DFT results

[rVV10] Nb1 Se1 Si1 [No. 129], 2D form, 1-layer: density of states within about 0.2 eV of the Fermi level = 0.425 states/eV per atom
[SG4] Pt7 Rh3, (100) thin film, parent-cubic {110} orientation, thickness of about 14 Å, with replacement of the outermost platinum by gold: density of states within about 0.2 eV of the Fermi level = 1.759 states/eV per atom
[TM] Mg8In3 [C2/m], (100) surface, 9.6 Å film (remark: doubtful): density of states within about 0.2 eV of the Fermi level = 0.556 states/eV per atom
[BEEF-vdW] Co1 Ru1 Sc1 Zr1(110) slab [No. 216], 11.2 Å thick: density of states within about 0.2 eV of the Fermi level = 0.778 states/eV per atom
[PBEsol] Co1 Fe2 Pd3(110) slab [No. 123], 3.7 Å thick: density of states within about 0.2 eV of the Fermi level = 1.036 states/eV per atom, spin polarisation near the Fermi level = -68.65 %, largest spin moment on one atom = 3.114 μB
[HSE06] BaFeP [P4/nmm], (100) surface, 13.3 Å film: density of states within about 0.2 eV of the Fermi level = 0.489 states/eV per atom
[vdW-DF3-opt1] Ta2AlC MAX phase [P63/mmc]: density of states within about 0.2 eV of the Fermi level = 0.339 states/eV per atom
[HSE03] Au2 Si2 Yb1 [No. 139] (remark: doubtful): density of states within about 0.2 eV of the Fermi level = 0.235 states/eV per atom
[optB88-vdW] Ag1 Ca5 Pd4 [No. 123]: density of states within about 0.2 eV of the Fermi level = 0.336 states/eV per atom
[vdW-DF3-opt2] Au3 Co2 Ti3 [No. 189]: density of states within about 0.2 eV of the Fermi level = 0.773 states/eV per atom
[r2SCAN] Cu1 Hf1 Pt2(100) slab [No. 59], 9.1 Å thick: density of states within about 0.2 eV of the Fermi level = 0.350 states/eV per atom
[PBEsol] Ni1 Pt1 Ru2 [No. 160]: density of states within about 0.2 eV of the Fermi level = 1.268 states/eV per atom, mean Fermi velocity = 3.667 10⁵ m/s
[PBEsol] Ag6 Ca1 Sr2, (10-10) thin film, approximately 7 Å in thickness, {11-20}-oriented in the parent hexagonal frame, cadmium in place of the outermost silver (remark: doubtful): density of states within about 0.2 eV of the Fermi level = 0.667 states/eV per atom
[HSEsol] ScRh4Ga3 [R-3m], (10-10) surface, 5.0 Å film: density of states within about 0.2 eV of the Fermi level = 0.388 states/eV per atom
[PBEsol] BaAuNiSn2, (100) film, about 9 Å thick (on the ordered crystal's own axes), with Si for the outermost Sn: density of states within about 0.2 eV of the Fermi level = 0.672 states/eV per atom
[v2-sregTM] Nb1 Pd1, (100) thin film, ~9 Å thick, indexed on the ordered crystal's axes: density of states within about 0.2 eV of the Fermi level = 1.024 states/eV per atom